Simulation summary

* thermal ALD of RuAl on Al-terminated RuAl(100) from Ru(chd)(CO)3, then Al(CH3)3, then H2, doses: 10 Pa for 2 s then 100 Pa for 10 s then 100 Pa for 10 s, with 5 s purges, chd: 1,3-cyclohexadiene: a mean-field microkinetic model on rev-vdW-DF2 (worse than guessing on published processes) (remark: this model missed its lab check; growth from the precursor alone may be false; the model has no sink for the precursor's carbon, so any that stays limits growth; no growth of RuAl, with solid C favoured; that may be false, as this functional puts deposition too far uphill; not yet steady) net Al growth per cycle (200 °C) 0.014 atoms/nm², net Ru growth per cycle (200 °C) 0.00 atoms/nm²
* thermal AB-cycle ALD of Al3Ta (A = TaI5, B = Al(CH3)3) on Al-terminated Al3Ta(110), doses: 10 Pa for 2 s then 100 Pa for 10 s, with 5 s purges: a mean-field microkinetic model on optB88-vdW//rev-vdW-DF2 (worse than guessing on published processes) (remark: this model missed its lab check; growth from the precursor alone may be false; saturation is unsure, as dense layers rebuild the surface; the cycles deposit an excess of the co-reactant's metal, with solid C favoured; the co-reactant alone keeps depositing its own metal) net Al growth per cycle (400 °C) 1.9 atoms/nm², net Ta growth per cycle (400 °C) 0.0056 atoms/nm²